Calculated properties

- Ru(0001), with a quarter layer of O in hcp hollows (2×2), surface Ru atom (bonded to O and 9 Ru, and to C of the adsorbate; 1.1 Å below the adsorbate-free surface's top heavy atom; one of 2 alike) beside intact adsorbed C2H2, coverage 0.99 per nm²: RPBE ΔSCF on r2SCAN+rVV10 geometries Ru 3d5/2 BE (vs. EF, one-point calibration to experiment) 280.12 eV, ΔEB(Ru 3d5/2) relative to the substrate line 0.12 eV